{"formula": "intermetallic MnCo5Pt2", "sg": "I4/mmm, no. 139", "xc": "DFT (PBEsol)", "ρ [g cm⁻³]": 12.92, "nearest-neighbor distance averaged over all atoms [Å]": 2.557, "lattice parameter along the a axis [Å]": 5.113, "lattice parameter c [Å]": 7.272, "average distance between Co and its 12 nearest neighbours [Å]": 2.561, "average distance between Mn and its 12 nearest neighbours [Å]": 2.561}
{"formula": "YIn2AlN4", "sg": "Pm", "xc": "hybrid DFT (HSE06)", "ρ [g cm⁻³]": 5.717, "nearest-neighbor distance averaged over all atoms [Å]": 2.038, "lattice parameter along the a axis [Å]": 5.437, "length of lattice vector b [Å]": 3.480, "lattice parameter c [Å]": 6.164, "conventional unit-cell parameter β [deg]": 90.55}
{"formula": "Ta3Ge2Sn", "sg": "P3m1", "xc": "DFT (r2SCAN)", "ρ [g cm⁻³]": 10.56, "nearest-neighbor distance averaged over all atoms [Å]": 2.703, "lattice parameter along the a axis [Å]": 4.384, "lattice parameter c [Å]": 15.24, "average of the 4 shortest interatomic distances from the Ta site [Å]": 2.721}
{"formula": "cesium scandium telluride (CsScTe2)", "sg": "R-3m, no. 166", "xc": "DFT (r2SCAN)", "ρ [g cm⁻³]": 4.939, "nearest-neighbor distance averaged over all atoms [Å]": 3.181, "lattice parameter along the a axis [Å]": 4.360, "lattice parameter c [Å]": 26.53, "average of the 6 shortest interatomic distances from the Cs site [Å]": 3.785}
{"formula": "intermetallic Mo6PtRh", "sg": "Pm-3, no. 200", "xc": "DFT (PBEsol)", "ρ [g cm⁻³]": 12.02, "nearest-neighbor distance averaged over all atoms [Å]": 2.531, "lattice parameter along the a axis [Å]": 4.942, "average of the 12 shortest interatomic distances from the Rh site [Å]": 2.759}
{"formula": "intermetallic Ti2Au", "sg": "I4/mmm, no. 139", "xc": "DFT (r2SCAN)", "ρ [g cm⁻³]": 9.538, "nearest-neighbor distance averaged over all atoms [Å]": 2.824, "lattice parameter along the a axis [Å]": 3.020, "lattice parameter c [Å]": 11.17, "average of the 12 shortest interatomic distances from the Au site [Å]": 2.902}
{"formula": "intermetallic LaAgPt2Tl2", "sg": "Cccm, no. 66", "xc": "DFT (r2SCAN)", "ρ [g cm⁻³]": 13.00, "nearest-neighbor distance averaged over all atoms [Å]": 2.897, "lattice parameter along the a axis [Å]": 5.931, "length of lattice vector b [Å]": 9.996, "lattice parameter c [Å]": 9.013, "average of the 6 shortest interatomic distances from the Tl site [Å]": 2.816}
{"formula": "intermetallic TiWCu", "sg": "I4mm, no. 107", "xc": "DFT (PBEsol)", "ρ [g cm⁻³]": 11.39, "nearest-neighbor distance averaged over all atoms [Å]": 2.630, "lattice parameter along the a axis [Å]": 3.185, "lattice parameter c [Å]": 8.487, "average of the 10 shortest interatomic distances from the Cu site [Å]": 2.683}